First-principles data

According to PBEsol on HSE06 geometries, a defect pair of substitutional Sc on the Zr site and substitutional N on the O site (Sc_Zr–N_O) in m-ZrO2 (charge -1, spin 1/2, on the O site with 4 Zr at a mean 2.21 Å, about C1 symmetry, nucleus: O with 3 Zr at 2.13 to 2.25 Å and 1 Sc at 2.20 Å, 2.75 Å from the atom with the most spin) (remark: this charge is never the stable one) has a ¹⁷O Fermi contact term of -7.88 MHz, an anisotropic ¹⁷O hyperfine coupling constant b (A∥ = a + 2b) of -6.42 MHz, a ¹⁷O NQCC of -0.76 MHz and a Voronoi spin population of the atom of 0.039 electrons.
At the DFT-HSE06 level, Al on Hf's site next to interstitial H in HfO2 (Pca21) (charge +1, spin 1/2, about C1 symmetry, nucleus: O with 3 Hf at 2.08 to 2.20 Å and 1 O at 2.29 Å, 2.29 Å from the atom with the most spin) (remark: a lower, rearranged state exists; the electron may be partly the host's own) shows a ¹⁷O Fermi contact term of -52.0 MHz, an anisotropic ¹⁷O hyperfine coupling constant b (A∥ = a + 2b) of -53.0 MHz, a ¹⁷O NQCC of -4.17 MHz, an electric field gradient asymmetry parameter of 0.17, a Voronoi spin population of the atom of 0.321 electrons and a s-orbital spin population in the atom's PAW sphere of 0.009 electrons.
According to r2SCAN on HSE06 geometries, Ag in an interstitial position (Ag_i) in α-Al2O3 (No. 167) (charge 0, spin 1/2, about C3 symmetry, nucleus: O with 4 Al at 1.86 to 1.99 Å, 3.39 Å from the atom with the most spin, mean of 3 alike) (remark: this charge is never the stable one; in a test radical the isotropic part was over 25% off the all-electron value) has a ¹⁷O Fermi contact term of -8.03 MHz and an anisotropic ¹⁷O hyperfine coupling constant b (A∥ = a + 2b) of -0.64 MHz.